Calculated properties

- In substituted at the Ti position in non-crystalline TiN, avg. over sites: PBEsol on r2SCAN geometries (remark: not checked against measurements; a learned potential made the glass; some hops end in hardly any well; sites were chosen for an easy hop of the host's atom) barrier to hop into a neighbouring Ti vacancy 0.46 eV, activation energy of the vacancy hop relative to Ti's own (barrier difference less binding) -1.13 eV
- Pt substituted at the Ti position in non-crystalline Ti42C17N41, avg. over sites: PBEsol on r2SCAN geometries (remark: not checked against measurements; a learned potential made the glass; some hops don't start from their lowest state; sites were chosen for an easy hop of the host's atom) barrier to hop into a neighbouring Ti vacancy 0.74 eV
- Mo substituted at the Ti position in non-crystalline TiN, avg. over sites: RPBE on r2SCAN geometries (remark: not checked against measurements; a learned potential made the glass; the electronic state varies in some hops; sites were chosen for an easy hop of the host's atom) barrier to hop into a neighbouring Ti vacancy 1.73 eV, activation energy of the vacancy hop relative to Ti's own (barrier difference less binding) 0.48 eV
- Mo substituted at the Ti position in non-crystalline Ti47N33O20, avg. over sites: RPBE on r2SCAN geometries (remark: not checked against measurements; a learned potential made the glass; the electronic state varies in some hops; sites were chosen for an easy hop of the host's atom) barrier to hop into a neighbouring Ti vacancy 1.56 eV, activation energy of the vacancy hop relative to Ti's own (barrier difference less binding) 0.79 eV
- In substituted at the Ti position in non-crystalline Ti42C17N41, avg. over sites: r2SCAN (remark: not checked against measurements; a learned potential made the glass; some hops end in hardly any well; sites were chosen for an easy hop of the host's atom) barrier to hop into a neighbouring Ti vacancy 0.46 eV
- Si substituted at the Ti position in non-crystalline TiSi, avg. over sites: r2SCAN (remark: not checked against measurements; a learned potential made the glass; sites were chosen for an easy hop of the host's atom) barrier to hop into a neighbouring Ti vacancy 0.48 eV
- Ag substituted at the Ti position in non-crystalline Ti38B25N37, avg. over sites: RPBE on r2SCAN geometries (remark: not checked against measurements; a learned potential made the glass; only 1 site gave a value; sites were chosen for an easy hop of the host's atom) barrier to hop into a neighbouring Ti vacancy 0.26 eV, activation energy of the vacancy hop relative to Ti's own (barrier difference less binding) -0.86 eV
- Hf substituted at the Ti position in non-crystalline Ti42C17N41, avg. over sites: RPBE on r2SCAN geometries (remark: not checked against measurements; a learned potential made the glass; sites were chosen for an easy hop of the host's atom) barrier to hop into a neighbouring Ti vacancy 1.09 eV
- Be substituted at the Ti position in non-crystalline Ti42C17N41, avg. over sites: PBEsol on r2SCAN geometries (remark: not checked against measurements; a learned potential made the glass; sites were chosen for an easy hop of the host's atom) barrier to hop into a neighbouring Ti vacancy 0.78 eV
- Ru substituted at the Ti position in non-crystalline TiSi, avg. over sites: RPBE on r2SCAN geometries (remark: not checked against measurements; a learned potential made the glass; sites were chosen for an easy hop of the host's atom) barrier to hop into a neighbouring Ti vacancy 0.81 eV
- Rh substituted at the Ti position in non-crystalline TiB2, avg. over sites: PBEsol on r2SCAN geometries (remark: not checked against measurements; a learned potential made the glass; sites were chosen for an easy hop of the host's atom) barrier to hop into a neighbouring Ti vacancy 1.34 eV
- Au substituted at the Ti position in non-crystalline TiSi, avg. over sites: PBEsol on r2SCAN geometries (remark: not checked against measurements; a learned potential made the glass; only 1 site gave a value; sites were chosen for an easy hop of the host's atom) barrier to hop into a neighbouring Ti vacancy 0.49 eV
- Mo substituted at the Ti position in non-crystalline Ru50Ti50, avg. over sites: r2SCAN (remark: not checked against measurements; a learned potential made the glass; only 1 site gave a value; sites were chosen for an easy hop of the host's atom) barrier to hop into a neighbouring Ti vacancy 2.11 eV
- Pd substituted at the Ti position in non-crystalline Ti42C17N41, avg. over sites: RPBE on r2SCAN geometries (remark: not checked against measurements; a learned potential made the glass; some hops end in hardly any well; sites were chosen for an easy hop of the host's atom) barrier to hop into a neighbouring Ti vacancy 0.47 eV
- K substituted at the Ti position in non-crystalline Ti42C17N41, avg. over sites: RPBE on r2SCAN geometries (remark: not checked against measurements; a learned potential made the glass; only 1 site gave a value; sites were chosen for an easy hop of the host's atom) barrier to hop into a neighbouring Ti vacancy 1.60 eV
- Rh substituted at the Ti position in non-crystalline Ti42Si8N50, avg. over sites: r2SCAN (remark: not checked against measurements; a learned potential made the glass; some hops don't start from their lowest state; sites were chosen for an easy hop of the host's atom) barrier to hop into a neighbouring Ti vacancy 1.04 eV
- Ir substituted at the Ti position in non-crystalline TiN, avg. over sites: r2SCAN (remark: not checked against measurements; a learned potential made the glass; some hops don't start from their lowest state; sites were chosen for an easy hop of the host's atom) barrier to hop into a neighbouring Ti vacancy 0.53 eV
- W substituted at the Ti position in non-crystalline Ti38B25N37, avg. over sites: PBEsol on r2SCAN geometries (remark: not checked against measurements; a learned potential made the glass; the electronic state varies in some hops; sites were chosen for an easy hop of the host's atom) barrier to hop into a neighbouring Ti vacancy 2.05 eV, activation energy of the vacancy hop relative to Ti's own (barrier difference less binding) 0.91 eV
- Bi substituted at the Ti position in non-crystalline Ti42C17N41, avg. over sites: PBEsol on r2SCAN geometries (remark: not checked against measurements; a learned potential made the glass; sites were chosen for an easy hop of the host's atom) barrier to hop into a neighbouring Ti vacancy 0.67 eV
- La substituted at the Ti position in non-crystalline TiN, avg. over sites: r2SCAN (remark: not checked against measurements; a learned potential made the glass; sites were chosen for an easy hop of the host's atom) barrier to hop into a neighbouring Ti vacancy 0.78 eV
- Sn on Ti's site in amorphous TiSi, mean over sites: PBEsol on r2SCAN geometries (remark: not checked against measurements; a learned potential made the glass; other atoms move most in some hops; some hops end in hardly any well; sites were chosen for an easy hop of the host's atom) barrier to hop into a neighbouring Ti vacancy 0.34 eV
- Rh substituted at the Ti position in non-crystalline Ti38B25N37, avg. over sites: RPBE on r2SCAN geometries (remark: not checked against measurements; a learned potential made the glass; sites were chosen for an easy hop of the host's atom) barrier to hop into a neighbouring Ti vacancy 1.38 eV
- Ge substituted at the Ti position in non-crystalline Ti42C17N41, avg. over sites: r2SCAN (remark: not checked against measurements; a learned potential made the glass; some hops end in hardly any well; sites were chosen for an easy hop of the host's atom) barrier to hop into a neighbouring Ti vacancy 1.06 eV
- W on Ti's site in amorphous TiN, mean over sites: PBEsol on r2SCAN geometries (remark: not checked against measurements; a learned potential made the glass; the electronic state varies in some hops; sites were chosen for an easy hop of the host's atom) barrier to hop into a neighbouring Ti vacancy 2.17 eV, activation energy of the vacancy hop relative to Ti's own (barrier difference less binding) 0.61 eV
- Na substituted at the Ti position in non-crystalline TiN, avg. over sites: r2SCAN (remark: not checked against measurements; a learned potential made the glass; sites were chosen for an easy hop of the host's atom) barrier to hop into a neighbouring Ti vacancy 0.44 eV
- Na substituted at the Ti position in non-crystalline Ti42Si8N50, avg. over sites: PBEsol on r2SCAN geometries (remark: not checked against measurements; a learned potential made the glass; other atoms move most in some hops; some hops don't start from their lowest state; sites were chosen for an easy hop of the host's atom) barrier to hop into a neighbouring Ti vacancy 0.26 eV